Calculated properties

DFT-PBE gives RbICl (R-3) a computed band gap of 2.4 eV.

r2SCAN+U predicts that SrPbV₂O₆ (I4mm) has a computed band gap of 1.2 eV.